DFT results

Q: What does r2SCAN give for a pair made of a Si-on-Hf antisite defect and a substitutional Ti impurity at the Hf site (Si(Hf)–Ti(Hf)) in zircon-type HfSiO4 (minimum-energy configuration at every charge state) (remark: not checked against measurements)?
A: The lowest eigenvalue of the elastic dipole tensor in charge state 0 (positive for lattice expansion) is -29.5 eV, the middle principal value of the elastic dipole tensor Pij at q = 0 (positive = expands the crystal) is -24.7 eV and the highest principal component of the elastic dipole tensor, P_max (charge state 0, positive for expansion of the host) is -5.0 eV.